r²SCAN gives PtAs (P63/mmc) an electronic density of states near the Fermi level (within about 0.4 eV) of 0.471 states/eV per atom. optB86b-vdW gives a neutral Zn-on-Al antisite defect (ZnAl) in ZnAl (R-3m) (simulation box of 50 atoms) (remark: doubtful: the k-mesh, or the interpolation on it, may be too coarse) an electronic density of states near the Fermi level (within about 0.4 eV) of 0.325 states/eV per atom. GGA-PBE gives Al4Hf3C6 (R-3m) an electronic density of states near the Fermi level (within about 0.4 eV) of 0.140 states/eV per atom. r2SCAN+D3(BJ) gives S-site P (PS) (site 3 of 4) in NbMo3S8 (Pmm2) (doped with 12.5% phosphorus) (remark: doubtful) an electronic density of states near the Fermi level (within about 0.4 eV) of 0.379 states/eV per atom. r²SCAN predicts that a neutral C self-interstitial (C_i) in ordered Ge0.5Si2Sn0.5C2 (Cm) (simulation box of 30 atoms) (remark: doubtful: the average over energy may be far from the value at the Fermi level itself, and can even change the other way) has an electronic density of states near the Fermi level (within about 0.4 eV) of 0.033 states/eV per atom. r²SCAN gives RuIrW2O10 (Cm) an electronic density of states near the Fermi level (within about 0.4 eV) of 0.223 states/eV per atom. GGA-PBE gives Mo substituting for Ti (next to 2 C and 1 N) in Ti4CN (Cmmm) (1 in 16) an electronic density of states near the Fermi level (within about 0.4 eV) of 0.534 states/eV per atom. rev-vdW-DF2+U predicts that TiBiRu2O6 (R3) has an electronic density of states near the Fermi level (within about 0.4 eV) of 0.526 states/eV per atom, a spin polarization near the Fermi level of -34.75 % and a largest atomic spin magnetic moment of 0.506 μ_B. GGA-PBE predicts that antiperovskite Sc3AlC (Pm-3m) has an electronic density of states near the Fermi level (within about 0.4 eV) of 0.350 states/eV per atom. GGA-PBEsol predicts that the neutral Ti vacancy (VTi) (8-fold site) in Ti5Ge3 (P63/mcm) (simulation box of 32 atoms) has an electronic density of states near the Fermi level (within about 0.4 eV) of 0.775 states/eV per atom. GGA-PBE predicts that Nb4AlC3 (P63/mmc) has an electronic density of states near the Fermi level (within about 0.4 eV) of 0.298 states/eV per atom. GGA-PBEsol gives Ti3NbCo8 (P-4m2) an electronic density of states near the Fermi level (within about 0.4 eV) of 1.433 states/eV per atom.